DFT results

formula & system & functional & remark & result \\
\hline
zincblende Ge$_{0.5}$Si$_{0.5}$ & Mn replacing Ge, ordered model, neutral, 3 unpaired electrons & HSE06 & rough, as its electronic state depends on the k-points & on-site force constant of Mn (softest direction) 7.2 eV/Å²; on-site force constant of Mn (intermediate direction) 7.2 eV/Å²; on-site force constant of Mn (stiffest direction) 10.7 eV/Å² \\
cubic GaAs & Mn replacing Ga, charge -1, 5 unpaired electrons & r2SCAN & - & on-site force constant of Mn (in any direction) 8.2 eV/Å² \\